Calculated properties

DFT (r2SCAN) run on Ga2AgAu2Sc (P-3m1), constrained to the YAu2AgGa2 lattice finished: density of states within about 0.2 eV of the Fermi level = 0.465 states/eV per atom, Drude plasma energy (mean over directions) = 5.732 eV, Drude plasma energy (in the basal plane) = 5.761 eV, Drude plasma energy (along c) = 5.674 eV, resistivity times mean free path, ρλ (mean over directions) = 11.14 10⁻¹⁶ Ω m², resistivity times mean free path, ρλ (in the basal plane) = 10.67 10⁻¹⁶ Ω m²